Calculated properties

InHg2CuSe4 (I-42m, tetragonal) was studied in r2SCAN+rVV10, where its bulk modulus equals 58 GPa.